Compound & Symmetry & Functional & Result \\
\hline
HfTiVS4Te2 & Cm & r2SCAN+D3(BJ) & mean distance from Hf to its 3 nearest neighbours 2.423 Å; mean distance from Ti to its 3 nearest neighbours 2.333 Å \\
Hf$_{4}$Zr$_{4}$C$_{4}$N & C2/m & r2SCAN meta-GGA & mean distance from Hf to its 3 nearest neighbours 2.266 Å; mean distance from Zr to its 3 nearest neighbours 2.302 Å \\